Calculated properties

Within r2SCAN+rVV10, hydroxylated wurtzite ZnO(0001) with 5.6 bridging OH per nm², plus 5.5 HCl per nm² adsorbed on it (1.08 nm² cell) (remark: a rebuilt layer, which a real surface needn't reach; from a provisional projection; the polar slab has an unscreened field) is found to have a pre-modification mean ICOHP of the back bonds to Zn that survive, at surface O that becomes bonded to 1 added H of -1.35 eV and a mean ICOHP of the intact O–Zn back bonds after modification, for surface O bonded to 1 added H of -1.83 eV.